DFT results

Q: What does r2SCAN+rVV10//rev-vdW-DF2 give for W((CH3)3CN)2(CH3NCH2)(N(CH3)2) adsorbed on W(110) (remark: the same calculation in rev-vdW-DF2 missed its lab check)?
A: The formation energy (reference phases: W(s), CH$_4$(g), NH$_3$(g), H$_2$(g)) is 6.00 eV.

Task: estimate the spin-polarized r2SCAN+rVV10 on geometries relaxed without spin result for a RuAl(001)/BaTiO$_3$(001)/RuAl(001) capacitor (P4mm film, Ru-terminated electrodes) under short-circuit boundary conditions (16 cation planes thick, ending in TiO2 below and BaO above, CsCl-type RuAl strained to fit the film, abrupt single-domain model) (remark: not checked against measurements; the electrode is strained by up to 5.9%).
Answer: energy difference between polarization states (up minus down) 0.10 J/m²

Task: estimate the DFT-r2SCAN result for an O vacancy near the interface of nitrided SiO2 on the polar faces of 4H-SiC (0.9 Å into the amorphous SiO2 from interface 1, the Si face, (0001), of 4H-SiC against nitrided SiO2, at a site bonded to 2 Si) (remark: one site in one model; one charge is only metastable; the same calculation in HSE06 missed its lab check).
Answer: defect level (+2/0) above E$_V$ of 4H-SiC -0.13 eV and defect level (+1/0) above E$_V$ of 4H-SiC -0.26 eV

Task: estimate the ωB97M-V//r2SCAN+rVV10 result for SiHCl$_3$ on clean β-Ga$_2$O$_3$(010) (coverage 0.73 per nm², reacted: split into SiHCl2 (on Ga and O) and Cl (on Ga), 1 Si-Cl bond opened) (remark: not checked against measurements; the surface is metastable, as it has a lower form; other products may be lower).
Answer: adsorption energy with surface reaction, referenced to the gas-phase molecule (exothermic negative) -3.42 eV

Task: estimate the ωB97X-D3(BJ) result for gaseous ScCl2(SH)⁻ (doublet, anion of: dichloro(sulfanyl)scandium).
Answer: stockholder (Hirshfeld) charge on Sc 0.17 e, Hirshfeld charge per Cl atom -0.40 e, sum of Hirshfeld atomic charges over the SH fragment -0.38 e, Hirshfeld atomic spin population of scandium 0.95, Hirshfeld atomic spin population of each Cl 0.02 and Hirshfeld spin population on the sulfanyl ligand 0.02

Task: estimate the RPBE//rev-vdW-DF2 result for adsorbed CO on Mo(110) with preadsorbed C at 5.3 atoms/nm² (1.12 nm² cell) (remark: the same calculation in rev-vdW-DF2 missed its lab check on clean surfaces; the surface itself rearranges; the layer has a lower arrangement that the search missed).
Answer: adsorption energy, with more negative values meaning stronger binding -1.67 eV and E$_{ads}$ − E$_{ads}$(clean surface), positive if weaker -0.22 eV

Q: What does ωB97M-V/SMD//B3LYP-D4 give for the formation of SiF(NH$_2$)$_3$ and Si(NH$_2$)$_4$ from HF and Si(NH$_2$)$_3$(NHSi(NH$_2$)$_3$) in an aqueous medium (undissociated molecules at 1 mol/L in pure water, no explicit solvent) (remark: checked against only a few measurements; the continuum hydrates HF too weakly)?
A: The free energy of reaction ΔG$_r$ (T = 25 °C) is -89.8 kJ mol⁻¹ and the electronic reaction energy is -75.9 kJ mol⁻¹.

Q: What does r2SCAN+rVV10 give for the etch step *RuO2 + *Cl → RuO2Cl(g) (the Ru is an adatom, and takes Cl from the terrace) on Ru(0001) + 4.0 Cl nm⁻² (terrace) (1.01 nm² cell) (remark: not checked against measurements; the open-shell product is less sure)?
A: The overall reaction energy to the desorbed products is 5.36 eV, the reaction energy of the product desorption step is 4.76 eV and the desorption energy of the gaseous product from its lowest adsorbed form found is 4.90 eV.